Calculated properties

1. Al7 Ti1 in Fm-3m, O_i⁰ defect, 32 atoms/cell: hybrid DFT (HSE06) density of states within about 0.4 eV of the Fermi level 0.442 states/eV per atom
2. Co1 Si1 Ti1 in P4/nmm, Si_Co⁰ defect, 24-atom supercell, elemental reference states: MACE-MPA-0 (machine-learned potential) formation energy 0.51 eV